We ran CHGNet 0.3.0 (machine-learned potential) on ordered Ta₀.₅Nb₀.₅C (P6̄) (-0.8% biaxial strain in the (0001) plane) and found that its V/N is 12.2 Å³/atom. We ran GGA-PBEsol on ZrSe2 (Pca21) and found that its V/N is 22.4 Å³/atom. We ran CHGNet 0.3.0+D3(BJ) (machine-learned potential) on Sc2InN3 (P-3m1) (+2% uniaxial strain along [0001]) and found that its V/N is 11.7 Å³/atom. We ran GGA-PBEsol on TaWMo (I4mm) and found that its V/N is 16.1 Å³/atom. When InGaAsSb (R3m) (+1.5% biaxial strain in the (0001) plane) is calculated with GGA-PBE, the V/N is 30.5 Å³/atom. When MnCoPdNi (Pmmm) (-3% biaxial strain in the (100) plane) is calculated with GGA-PBEsol, the V/N is 11.7 Å³/atom. We ran PET-OMat-S+D3(BJ) (machine-learned potential) on HfZrSi₂O₈ (I4̄m2) (+1% uniaxial strain along [001]) and found that its V/N is 11.0 Å³/atom. We ran MACE-MPA-0 (machine-learned potential) on Ni₂CuAg (F4̄3m) and found that its V/N is 13.0 Å³/atom.